[Au(CH3N5)(OH)(H2O)2]²⁺ dissolved in water, square planar, singlet, ligand bound by 1 ring N, protonated at ring N; ligand, in any protonation state: 5-aminotetrazolate
functional: B3LYP-D4/C-PCM with no outer waters
Au–N(ring) bond length: 1.993 Å
Au–O(hydroxide) bond distance: 1.950 Å
length of the shortest Au–OH₂ bond: 2.043 Å
greatest gold–oxygen bond length to an aqua ligand: 2.074 Å

aqueous [Au(C3H4N2)(H2O)3]³⁺ ion, square planar, singlet, ligand bound by 1 ring N, protonated at ring N; ligand, in any protonation state: pyrazole
functional: B3LYP-D4/C-PCM with no outer waters
Au–N(ring) bond length: 1.980 Å
length of the shortest Au–OH₂ bond: 2.010 Å
greatest gold–oxygen bond length to an aqua ligand: 2.039 Å

aqueous [Au(C6H4N3)(H2O)], linear, singlet, ligand bound by 1 ring N; ligand, in any protonation state: benzotriazole
functional: B3LYP-D4/C-PCM with no outer waters
Au–N(ring) bond length: 1.996 Å
length of the Au–O(aqua) bond: 2.094 Å

aqueous [Au(C3H4N2)(OH)(H2O)2]²⁺, square planar, singlet, ligand bound by 1 ring N, protonated at ring N; ligand, in any protonation state: pyrazole
functional: B3LYP-D4/C-PCM with no outer waters
Au–N(ring) bond length: 1.990 Å
Au–O(hydroxide) bond distance: 1.948 Å
length of the shortest Au–OH₂ bond: 2.047 Å
greatest gold–oxygen bond length to an aqua ligand: 2.078 Å